crystal; system; functional; result
gas-phase ligand-exchange TS for TiI4 + In(CH3)3 → Ti(CH3)I3 + In(CH3)2I; singlet path; ωB97X-D3(BJ); "magnitude of the imaginary frequency 77 cm-1; total Hirshfeld charge on the first reactant's atoms 0.17 e"
bare Co(0001); "surface Co atom (bonded to 9 Co, and to O of the adsorbate; 0.1 Å above the adsorbate-free surface's top heavy atom; one of 3 alike) beside intact adsorbed OH, coverage 1.19 per nm²"; r2SCAN on r2SCAN+rVV10 geometries; "Bader charge of Co (ground state) 0.19 e; Bader charge of Co (with the core hole, counting its charge) 0.06 e; local spin moment of Co (ground state) 1.91 μB; local spin moment of Co (with the core hole) 0.59 μB"